compound; space group; theory; remark; net magnetic moment μ [Bohr magnetons per atom]
rhombohedral CdGe₃Se₄; #166; r2SCAN+rVV10; -; 0.00
monoclinic CaLaScHfO₆; #7; DFT (r2SCAN); -; 0.00
cubic LiRhCdSn; #216; r2SCAN+rVV10; -; 0.00
Rb4Cd2WO2F10; Pm; r2SCAN+rVV10; -; 0.00
tetragonal CsZr₈W₄₄Bi₈; #123; r2SCAN+rVV10; -; 0.00
fcc Hf; -; DFT (r2SCAN); -; 0.00
orthorhombic BaMgTaN₃; #63; DFT (r2SCAN); -; 0.00
LaBi4CrV5W3O32; P1; r2SCAN+rVV10; -; 0.00
monoclinic InGeSiAs; #9; DFT (r2SCAN); -; 0.00
trigonal Hf₂Tl₂N; #164; r2SCAN+rVV10; -; 0.00
tetragonal ordered Na₀.₇₅Li₀.₂₅BaTeF; #111; r2SCAN+rVV10; -; 0.00
triclinic RbGa₄O(OH)₃F₈; #1; DFT (r2SCAN); -; 0.00
tetragonal Fe₁₉As₁₀; #75; DFT (r2SCAN); -; 1.81
monoclinic AgAuSe₂; #12; r2SCAN+rVV10; -; 0.00
tetragonal Zr₇RhCdIn; #123; DFT-PBEsol; -; 0.00
cubic PoO₂; #225; r2SCAN+U; -; 0.00
tetragonal BaPt₈HgSi₈; #83; DFT (r2SCAN); -; 0.00
orthorhombic SrCu₂Si; #63; DFT (r2SCAN); -; 0.00
cubic Pt₂GaGe₃; #224; DFT (r2SCAN); -; 0.00
monoclinic AlHfBO₅; #15; DFT (r2SCAN); -; 0.00
trigonal In₁₀Ga₄Se₂₁; #159; r2SCAN+rVV10; -; 0.00
orthorhombic YWB₄; #55; DFT (r2SCAN); -; 0.00
trigonal Nd₂₃Al₆Zr₅N₂₄; #164; DFT (r2SCAN); 4f moments left out; 0.00
triclinic GdAg₁₄Cd₆InSn₆Te₁₄Se₁₄; #1; r2SCAN+rVV10; the magnetic order is undecided; 0.12
monoclinic WAs₂O₇; #4; r2SCAN+U; -; 0.00
Ti5AlGeSi8; Amm2; DFT (r2SCAN); -; 0.00
ThPd6Sn; Fm-3m; DFT (r2SCAN); -; 0.00
orthorhombic Ba₂PbSi₂O₆(SO₄); #62; DFT (r2SCAN); -; 0.00
cubic Ce₇BiO₁₆; #225; DFT (r2SCAN); -; 0.00
cubic Ba₂ZnTeO₆; #225; hybrid DFT (HSE06); -; 0.00
Si4BiAsH4; R3m; HSE06+D3; -; 0.00
LaB2C2; P4/mbm; DFT-PBEsol; -; 0.00